First-principles data

Compound; Space group; System; Method; Remark; Defect formation energy [eV]
MnGeCl4; C2/m; neutral Mn vacancy, 36-atom cell, from the pure elements; DFT-HSE06; doubtful: it includes the strain energy of another functional's geometry; 4.72
W2VReS8; No. 44; neutral Re-on-S antisite defect (site 4 of 4), supercell size: 24 atoms, reference: pure elements; PET-OMat-S (machine-learned potential); doubtful: it includes the strain energy of another functional's geometry; 5.59
Ga3NAs2; Pmm2; neutral N vacancy (V_{N}), 24 atoms per supercell, pure elements as reference; DFT-PBEsol; -; 1.43
ScCu8Sn3; P3m1; neutral Cu-on-Sn antisite (Cu_{Sn}) (next to 12 Cu, 1 Sc and 3 Sn), 36 atoms per supercell, pure elements as reference; PET-MAD-S 1.6 (machine-learned potential); -; -0.39
ScGeSb3Te7; P3m1; neutral Te vacancy (V_{Te}) (site 7 of 7), 36 atoms per supercell, pure elements as reference; DFT-HSE06; doubtful: it includes the strain energy of another functional's geometry; 1.68
Ba6PdAu2Ag; R3; neutral Ba vacancy (site 2 of 2), 30-atom cell, from the pure elements; r2SCAN+SOC; doubtful: it includes the strain energy of another functional's geometry; 1.61
Ru2CoNi3Al6; P3m1; neutral Al-on-Ni antisite (Al_{Ni}) (site 1 of 3), 36 atoms per supercell, pure elements as reference; rev-vdW-DF2; doubtful: it includes the strain energy of another functional's geometry; 1.37
Y8C4Bi; C2/m; neutral C vacancy (V_{C}) (site 2 of 2), 26 atoms per supercell, pure elements as reference; vdW-DF; doubtful: it includes the strain energy of another functional's geometry; 1.72
Ba2GaSnAs; P-1; neutral Ba vacancy (10-fold site), 30-atom cell, from the pure elements; DFT-HSE06; doubtful: it includes the strain energy of another functional's geometry; 4.38
NbOCl2Br; C2; neutral Nb vacancy (V_{Nb}), 30 atoms per supercell, pure elements as reference; MACE-MPA-0 (machine-learned potential); doubtful: it includes the strain energy of another functional's geometry; 9.47
Ti2VCN2; I4/mmm; neutral C vacancy, 30-atom cell, from the pure elements; PET-MAD-S 1.6 (machine-learned potential); -; 0.22
Si6C5Ge; P-4m2; neutral Si vacancy (V_{Si}) (site 1 of 3), 48 atoms per supercell, pure elements as reference; DFT-PBEsol; doubtful: a label or description may not fit the structure that was computed; -2.02
Ca2AuCu3Ge4; P-4m2; neutral Ca vacancy (V_{Ca}), 30 atoms per supercell, pure elements as reference; DFT (LDA); doubtful: it includes the strain energy of another functional's geometry; 4.28
ordered AlAs0.75Sb0.25; I212121; neutral Al vacancy (V_{Al}) (next to 2 As and 2 Sb), 32 atoms per supercell, pure elements as reference; DFT-r2SCAN; -; 3.36
Ti3Cu4Si2; P-62m; neutral Ti vacancy, 27-atom cell, from the pure elements; vdW-DF-cx; doubtful: it includes the strain energy of another functional's geometry; 3.42
Ge7Si2C3; Cm; neutral Ge vacancy (V_{Ge}) (site 1 of 7), 36 atoms per supercell, pure elements as reference; DFT (LDA); doubtful: it includes the strain energy of another functional's geometry; 1.54